According to HSE06, the •Ga≡N3 defect near the interface of SiO2 on polar-face GaN (0.7 Å into the GaN from interface 1, the Ga face, (0001), of GaN against SiO2, total charge 0, reaction: Ga• + H2 → Ga-H + H) (remark: one path at one site in one model; the released atom ends up bonded, not free; an end point may not be fully relaxed; not checked against measurements) has an energy of the initial state relative to the neutral dangling bond alone and H2 in the gas of 0.08 eV, an energy of the transition state relative to the neutral dangling bond alone and H2 in the gas of 1.00 eV, an energy of the final state relative to the neutral dangling bond alone and H2 in the gas of 0.74 eV and a reaction energy from separated reactants to separated products of 1.24 eV.

According to RPBE, a silicon dangling bond back-bonded to three silicon atoms near the interface of SiO2 with Si(001) (model #3) (0.8 Å into the Si from interface 2, total charge 0, reaction: Si• + H2 → Si-H + H) (remark: one path at one site in one model; the same calculation in HSE06 missed its lab check) has an energy of the initial state relative to the neutral dangling bond alone and H2 in the gas of 0.55 eV and a reaction energy from separated reactants to separated products of 1.40 eV.

According to HISS, the •Ga≡N3 defect near the interface of Si3N4 on polar-face GaN (0.6 Å into the GaN from interface 1, the Ga face, (0001), of GaN against Si3N4, total charge 0, reaction: Ga• + H2 → Ga-H + H) (remark: one path at one site in one model; the released atom ends up bonded, not free; not checked against measurements) has an energy of the initial state relative to the neutral dangling bond alone and H2 in the gas of 0.69 eV, an energy of the transition state relative to the neutral dangling bond alone and H2 in the gas of 1.30 eV, an energy of the final state relative to the neutral dangling bond alone and H2 in the gas of -0.13 eV and a reaction energy from separated reactants to separated products of 1.06 eV.

According to HISS, a Ge dangling bond (O_3≡Ge•) near the nitrided GeO2/Ge(001) interface (5.1 Å into the amorphous GeO2 from interface 1, total charge 0, reaction: Ge• + H2 → Ge-H + H) (remark: one path at one site in one model; not checked against measurements) has an energy of the initial state relative to the neutral dangling bond alone and H2 in the gas of 0.09 eV and a reaction energy from separated reactants to separated products of 0.81 eV.